r²SCAN run on Mg3RuRh2Sn3 (P-62m, No. 189) finished: Im ε_inter at ħω = 0.5 eV = 63, Im ε_inter at ħω = 0.75 eV = 43, Im ε_inter at ħω = 1 eV = 30, Im ε_inter at ħω = 1.25 eV = 20, Im ε_inter at ħω = 1.5 eV = 17, Im ε_inter at ħω = 2 eV = 15
r²SCAN run on ScIn (P4/mmm) finished: resistivity × MFP, worst axis = 18.9 ×10⁻¹⁶ Ω m²